SrLaSn₂ (space group P4/mmm) was studied in DFT-r2SCAN, where its average Bader volume of Sr equals 20.8 Å^3, its average Bader volume of La equals 25.2 Å^3 and its average Bader volume of Sn equals 39.6 Å^3.

Sr₃WO₆ (space group C2/m) was studied in DFT-r2SCAN, where its splitting of the top two valence bands equals 0.10 eV.